DFT results

* orthorhombic Lu₂SSe₂ (space group #71): r²SCAN0 theoretical band-gap energy 2.7 eV